First-principles data

PET-OMat-S (machine-learned potential) predicts that Na2YSbTe4 (space group P2/m) has a volume of 32.3 Å³/atom.